Compound & Space group & Functional & Net moment [μB/atom] \\
\hline
Ba7BiS5 & Cmcm & r2SCAN+rVV10 & 0.07 \\
Cr1 Rh1 Zr2 & P4/mmm & r2SCAN meta-GGA & 0.00 \\
Fe1 P2 Ru1 & Pmc2₁ & r2SCAN meta-GGA & 0.00 \\
Cr3 Mn3 O8 & C2/m & r2SCAN+U & 0.00 \\
Al8 Eu3 Th1 & R3m & r2SCAN meta-GGA & 0.62 \\
Cr1 Pt5 Sb1 & P4/mmm & r2SCAN meta-GGA & 0.48 \\
K4VS4 & P42/nmc & r2SCAN+rVV10 & 0.11 \\
Au3 C6 Co1 K1 N6 & P312 & r2SCAN meta-GGA & 0.18 \\
Br4 Co1 Hg1 & P4̄2c & r2SCAN+U+rVV10 & 0.50 \\
As2 P1 Sb1 Ti4 & P3̄m1 & r2SCAN meta-GGA & 0.00 \\
F8 Fe1 Sb2 & P1̄ & r2SCAN+U+rVV10 & 0.00 \\
S6 Sr2 U1 Y1 & P2₁/c & r2SCAN+rVV10 & 0.00 \\
K2 Mn1 Sn1 Te4 & I4̄2m & r2SCAN+rVV10 & 0.00 \\
Sn1 Ti5 Zn2 & I4/mmm & r2SCAN meta-GGA & 0.33 \\
Fe1 Te3 Ti1 & P2₁/m & r2SCAN+rVV10 & 0.00 \\
RbYPuBr6 & P-31c & r2SCAN+U & 0.67 \\